Calculated properties

compound; space group; functional; remark; result
ZrGe2/CdS(0001) Schottky contact; -; r2SCAN meta-GGA; -; interface energy -1.03 J/m²
NbTe4(100) [P4/mcc] on top of Ni3C(10-14) [R-3c], coincidence cell 2; -; r2SCAN+rVV10; -; "work of separation 2.19 J/m²; shortest distance across 2.41 Å; contact potential 0.455 eV"
Pt2B(0001) [P6_3/mmc] on top of ZnSe(111)A [F-43m]; -; r2SCAN+rVV10; -; "shortest distance across 2.36 Å; interface dipole -0.234 eV"
R-3m KNdS2(10-14) on Fd-3m Si(110), fit 2; -; r2SCAN+rVV10 with HSE06 band edges; 4f levels left out; "valence offset (film less substrate) -1.89 eV; conduction offset (film less substrate) 0.0703 eV"
YLuO3–LaScO3 heterointerface, (001) orientation, at the in-plane lattice constant of KNbO3; -; a dielectric-dependent hybrid + SOC; -; "hole barrier from the first layer into the second 0.319 eV; theoretical first layer's gap 6.35 eV; theoretical second layer's gap 6.20 eV"
AlBe on amorphous Al2O3; -; r2SCAN with HSE06 band edges; "a learned potential made the glass; doubtful"; hole barrier 4.77 eV
Zr(0001)/single-layer MoSe2 junction; -; r2SCAN+rVV10 with HSE06 band edges; "the sheet didn't stay whole; this method failed a lab check: a barrier's change between two contacts, against spectra"; "electron barrier 0.684 eV; hole barrier 1.12 eV"
InVO4(010) [Cmcm] on top of CuInSe2(101) [I-42d]; -; r2SCAN+rVV10; -; "work of separation 0.925 J/m²; shortest distance across 2.17 Å; interface dipole 1.31 eV"
TaN(110)/single-layer WSe2 junction; -; r2SCAN+rVV10 with HSE06 band edges; this method failed a lab check: a barrier's change between two contacts, against spectra; "electron barrier 0.544 eV; hole barrier 1.21 eV"
V(100) [Im-3m] on top of NdB6(111) [Pm-3m]; -; r2SCAN+rVV10; -; "work of separation 2.98 J/m²; shortest distance across 2.04 Å; contact potential -0.273 eV"
CuTe(001) [Pmmn] on top of Au(111) [Fm-3m]; -; r2SCAN+rVV10; -; "work of separation 0.712 J/m²; shortest distance across 2.83 Å; contact potential -0.478 eV"
AlP(110) [F-43m] on top of ScAlN2(110) [Pmc2_1] [wurtzite (10-10)]; -; r2SCAN+rVV10 with HSE06 band edges; -; "valence offset (film less substrate) 1.18 eV; conduction offset (film less substrate) -0.767 eV"
F-43m GaSb(111)B on P63/mmc WSe2(0001), fit 2; -; r2SCAN+rVV10; -; "work of separation 0.261 J/m²; shortest distance across 2.82 Å; interface dipole 0.454 eV"
tetragonal NaPd4Cd8; I4/mmm; r2SCAN meta-GGA; -; "density 8.73 g/cm³; energy above competing phases -9 meV/atom; cohesive energy 2.34 eV/atom; states at Fermi level 0.33 per eV per atom"
Sc4C2S; Cmcm; r2SCAN meta-GGA; -; "shear modulus 81 GPa; Young's modulus 199 GPa"
Al0.6875In0.3125N–GaN heterointerface, (0001) orientation, at the in-plane lattice constant of GaN; -; HSE06 + SOC; -; "electron barrier from the first layer into the second 0.211 eV; theoretical second layer's gap 3.22 eV"
BN(0001) [P6_3/mmc] on top of PbSe(100) [Fm-3m], coincidence cell 4; -; r2SCAN+rVV10; -; "work of separation 0.363 J/m²; shortest distance across 3.54 Å; interface dipole -0.222 eV"
CaO(100) [Fm-3m] on top of ZrO2(11-1) [P2_1/c]; -; r2SCAN+rVV10; -; "work of separation 1.01 J/m²; shortest distance across 2.11 Å; interface dipole -1.60 eV"
monoclinic Sn(SeO3)2 (stannic selenite); P2_1/c; r2SCAN+rVV10; -; volume 14.6 Å³ per atom
CoPt(100) [P4/mmm] on top of ZrO2(100) [P4_2/nmc]; -; r2SCAN+rVV10; -; "shortest distance across 1.93 Å; interface dipole 1.09 eV"
P-6m2 MoP(0001) on Fd-3m CoAl2O4(111); -; r2SCAN+rVV10; -; "shortest distance across 2.02 Å; interface dipole -1.11 eV"
NaErS2(10-14) [R-3m] on top of Si(100) [Fd-3m]; -; r2SCAN+rVV10; -; "shortest distance across 2.28 Å; interface dipole -1.77 eV"
I4/mmm Ca4As2O(001) on Fd-3m Si(110), fit 2; -; r2SCAN+rVV10 with HSE06 band edges; -; "valence offset (film less substrate) -0.941 eV; conduction offset (film less substrate) -0.198 eV"
Cmcm BaPdS2(010) on P63/mmc BN(0001); -; r2SCAN+rVV10 with HSE06 band edges; -; "valence offset (film less substrate) 2.70 eV; conduction offset (film less substrate) -1.62 eV"